Within PBE0-D3(BJ), the gas-phase reaction Ti(NMe2)3(hfac) → Ti(NMe2)3 + hfac (hfac: hexafluoroacetylacetonato) (remark: not checked against measurements) is found to have a ΔH_diss(298 K) of the bond of 452.2 kJ mol⁻¹ and a reaction entropy change at 298 K, 1 bar of 223 J/(mol K).